Calculated properties

formula & system & method & remark & result \\
\hline
oxygen interstitial close to the amorphous HfO$_2$/amorphous InGaZn$_4$O$_7$ interface & 0.5 Å into the amorphous InGaZn4O7 from interface 1, bonded to 1 Ga + 1 In + 2 Zn at charge 0, bonded to 1 Ga + 1 In + 2 Zn at charge -2 & HISS & one site in one model; a metastable level in HSE06; includes a wider rearrangement of the stack; the defect moves or rebonds away from this site; the same calculation in HSE06 missed its lab check & transition level above valence band of amorphous InGaZn4O7 (-1/-2) 2.11 eV \\
oxygen interstitial close to the amorphous Al$_2$O$_3$/amorphous InGaZn$_4$O$_7$ interface & on the a-Al$_2$O$_3$ side, 0.3 Å from interface 2, bonds to Al: 3 at charge 0, 3 at charge -2 & HISS & one site in one model; the defect moves or rebonds away from this site; not converged with the cell's size; the same calculation in HSE06 missed its lab check & transition level above valence band of amorphous InGaZn4O7 (0/-2) 2.21 eV \\